compound  space group  case  method  remark  result
CrMoO4  Cmmm  (010) surface  RPBE  -  OH adsorption energy (RPBE) 0.24 eV; OOH adsorption energy (RPBE) 3.32 eV; E_ads(OH) − E_ads(OOH) (RPBE) -3.076 eV
Au₅Pt(11-2) surface  C2/m, No. 12  slab: large  RPBE  -  OH adsorption energy (RPBE) 1.10 eV; OOH adsorption energy (RPBE) 4.21 eV; E_ads(OH) − E_ads(OOH) (RPBE) -3.112 eV
AuAg₇Pd₄  P-1, No. 2  -  RPBE  relaxed again to a volume 9% larger than its try's  OH adsorption energy (RPBE) 0.86 eV; OOH adsorption energy (RPBE) 4.15 eV; E_ads(OH) − E_ads(OOH) (RPBE) -3.286 eV
Ta₅HfC₅(131) surface  Cm, No. 8  slab: large  RPBE  -  OH adsorption energy (RPBE) -0.84 eV
Cu3AsSe4  I-42m  (102) surface  RPBE  -  OH adsorption energy (RPBE) 0.63 eV; RPBE-calculated chlorine adsorption energy ΔE_Cl* 0.27 eV; RPBE adsorption energy difference ΔE_Cl − ΔE_OH -0.359 eV
Ni2TiO4  Fd-3m  (100) surface, slab: large  RPBE  -  OH adsorption energy (RPBE) 0.49 eV
Nb₄CrS₈(0001) surface  P6₃/mmc, No. 194  slab: large  RPBE  -  OH adsorption energy (RPBE) -0.621 eV
Au₄Cr(121) surface  I4/m, No. 87  -  RPBE  -  OH adsorption energy (RPBE) 0.05 eV